DFT results

| formula | space group | method | remark | formation enthalpy [eV per atom] |
|---|---|---|---|---|
| Ba₃Bi₂Se₆ | No. 166 | r²SCAN+rVV10 | - | -1.44 |
| HgZn₃S₃Te | No. 160 | rev-vdW-DF2 | doubtful: it includes the strain energy of another functional's geometry | -0.55 |
| Au₂Sn | No. 140 | SCAN | doubtful: it includes the strain energy of another functional's geometry | -0.07 |
| VCrC | P3m1 | HSE06 | - | -0.01 |
| TiW₃B₄ | No. 25 | optB88-vdW | doubtful: it includes the strain energy of another functional's geometry | -0.53 |
| HfTiZn₄Al₂ | No. 187 | PBEsol | - | -0.08 |
| NbNiSi | No. 129 | MACE-MPA-0 (machine-learned potential) | - | -0.74 |
| Ga2SSe2 | Imm2 | PBEsol | - | -0.59 |
| Hg₃CdSe₂Te₂ | No. 160 | PBEsol | - | -0.24 |
| CdPSeS₂ | No. 12 | r²SCAN+D4 | - | -0.54 |
| Pd₂Cd₃ | No. 164 | PBEsol | - | -0.29 |
| Y2GeS | R-3m | PET-OMAD-S (machine-learned potential) | - | -1.57 |